First-principles data

At the transition-state theory on rev-vdW-DF2//r²SCAN+rVV10 level, the reaction N-H* + HfCp2Me2 → N-Hf(C5H5)2Me* + CH4 (HfCp2Me2 = bis(cyclopentadienyl)dimethylhafnium) at a full inhibitor layer of acetic acid (bound by AcOH + NH2* → C2H3O2* + NH3; 4.3 per nm²), less one molecule per cell, on amorphous Si₃N₄ with 4.3×10¹⁴ cm⁻² NH₂ and 4.3×10¹⁴ cm⁻² NH (1.16 nm² supercell, gas pressure 10 Pa) (remark: not checked against measurements; its edge-sharing tetrahedra may be unusually reactive; one patch of a glass that a learned potential made; the slab has a lower form; with estimated vibrations) shows a log10 of the net rate per site in s⁻¹ at 150 °C, ignoring competing reactions of -14.0, a log10 of the net rate per site in s⁻¹ at 250 °C, ignoring competing reactions of -12.0 and a log10 of the net rate per site in s⁻¹ at 350 °C, ignoring competing reactions of -10.6.
According to transition-state theory on HSE06-D3(BJ)//r²SCAN+rVV10, the reaction [C2H3O2]* + Ru(EtCp)2 → EtCp* + [C2H3O2]Ru(EtCp) (Ru(EtCp)2 = bis(ethylcyclopentadienyl)ruthenium) at a full inhibitor layer of acetic acid (bound by AcOH + OH* → C2H3O2* + H2O; 3.4 per nm²) on amorphous SiO₂ with 4.1 OH/nm² (1.45 nm² supercell, gas pressure 10 Pa) (remark: not checked against measurements; from a constrained structure, not a true saddle; one patch of a glass that a learned potential made; the slab has a lower form; with estimated vibrations) has a log10 of the net rate per site in s⁻¹ at 150 °C, ignoring competing reactions of -34.5, a log10 of the net rate per site in s⁻¹ at 250 °C, ignoring competing reactions of -28.6 and a log10 of the net rate per site in s⁻¹ at 350 °C, ignoring competing reactions of -24.5.
According to transition-state theory on rev-vdW-DF2//r²SCAN+rVV10, the reaction [C4H7O]* + Hf(MeCp)2Me(OMe) → Me* + [C4H7O]Hf(MeCp)2(OMe)* (Hf(MeCp)2Me(OMe) = methoxo(methyl)bis(methylcyclopentadienyl)hafnium) at a full inhibitor layer of butanal (bound by butanal → C4H7O* + ½ H2; 4.0 per nm²), less one molecule per cell, on bare W(110) (1.48 nm² cell, gas at 10 Pa) (remark: not checked against measurements; from a constrained structure, not a true saddle; the product can fall back, so it assumes a further step that takes 1 s; with estimated vibrations) has a log10 of the net rate per site in s⁻¹ at 150 °C, ignoring competing reactions of -7.3, a log10 of the net rate per site in s⁻¹ at 250 °C, ignoring competing reactions of -8.1 and a log10 of the net rate per site in s⁻¹ at 350 °C, ignoring competing reactions of -9.5.
At the transition-state theory on rev-vdW-DF2//r²SCAN+rVV10 level, the reaction O-H* + HfCpCl3 → O-HfCl3* + CpH (HfCpCl3 = trichloro(cyclopentadienyl)hafnium) on amorphous Al₂O₃ with 7.2 OH/nm² (1.11 nm² supercell, gas pressure 10 Pa) (remark: this method missed its lab check on sticking probabilities; a higher saddle may lie on the way; includes a surface proton's move; one patch of a glass that a learned potential made; other bonds change too; the slab has a lower form; with estimated vibrations) shows a log10 of the net rate per site in s⁻¹ at 150 °C, ignoring competing reactions of 0.9, a log10 of the net rate per site in s⁻¹ at 250 °C, ignoring competing reactions of 1.8, a log10 of the net rate per site in s⁻¹ at 350 °C, ignoring competing reactions of 1.0 and a log10 of the net rate per site in s⁻¹ at 450 °C, ignoring competing reactions of 0.4.
According to transition-state theory on optB88-vdW//r²SCAN+rVV10, the reaction HfCl4 → HfCl3* + Cl* at a full inhibitor layer of pyridine (bound by pyridine → pyridine*; 2.5 per nm²) on bare ruthenium(0001) (1.57 nm² supercell, gas pressure 10 Pa) (remark: not checked against measurements; the inhibitors move aside, over an unknown barrier; the product can fall back, so it assumes a further step that takes 1 s; with estimated vibrations) has a log10 of the net rate per site in s⁻¹ at 150 °C, ignoring competing reactions of 4.2, a log10 of the net rate per site in s⁻¹ at 250 °C, ignoring competing reactions of 3.9 and a log10 of the net rate per site in s⁻¹ at 350 °C, ignoring competing reactions of 1.6.
At the transition-state theory on HSE06-D3(BJ)//r²SCAN+rVV10 level, the reaction C5H13O3Si* + H* → C5H14O3Si at a full inhibitor layer of trimethoxy(propyl)silane (bound by Si(nPr)(OMe)3 + H* → SiC5H13O2* + CH4O; 2.5 per nm²) on amorphous HfO₂ with 6.7 OH/nm² (cell footprint 1.19 nm²) (remark: r2SCAN+rVV10 missed its lab check on layers' densities and losses; a higher saddle may lie on the way; one patch of a glass that a learned potential made; the loss may only thin the layer) shows a log10 of the net rate per site in s⁻¹ at 150 °C, ignoring competing reactions of -3.2, a log10 of the net rate per site in s⁻¹ at 250 °C, ignoring competing reactions of 1.6, a log10 of the net rate per site in s⁻¹ at 350 °C, ignoring competing reactions of 4.8 and a log10 of the net rate per site in s⁻¹ at 450 °C, ignoring competing reactions of 6.8.
At the transition-state theory on rev-vdW-DF2//r²SCAN+rVV10 level, the reaction RuCp2 → C10H9Ru* + H* (by C-H scission, with the H going to the surface's N; RuCp2 = bis(cyclopentadienyl)ruthenium) at a full inhibitor layer of pyridine (bound by pyridine → C5H4N* + ½ H2; 4.5 per nm²) on bare (100) face of TiN (1.78 nm² supercell, gas pressure 10 Pa) (remark: not checked against measurements; from a constrained structure, not a true saddle; the final products' energy is unknown; with estimated vibrations) shows a log10 of the net rate per site in s⁻¹ at 150 °C, ignoring competing reactions of -42.4, a log10 of the net rate per site in s⁻¹ at 250 °C, ignoring competing reactions of -34.2 and a log10 of the net rate per site in s⁻¹ at 350 °C, ignoring competing reactions of -28.7.
According to transition-state theory on rev-vdW-DF2//r²SCAN+rVV10, the reaction [C4H9S]* + AlEt3 → Et* + [C4H9S]AlEt2 (AlEt3 = triethylaluminium) at a full inhibitor layer of butanethiol (bound by BuSH → C4H9S* + ½ H2; 5.9 per nm²) on bare molybdenum(110) (1.54 nm² supercell, gas pressure 10 Pa) (remark: not checked against measurements; from a constrained structure, not a true saddle; the final products' energy is unknown; with estimated vibrations) has a log10 of the net rate per site in s⁻¹ at 150 °C, ignoring competing reactions of -43.8, a log10 of the net rate per site in s⁻¹ at 250 °C, ignoring competing reactions of -36.0 and a log10 of the net rate per site in s⁻¹ at 350 °C, ignoring competing reactions of -30.6.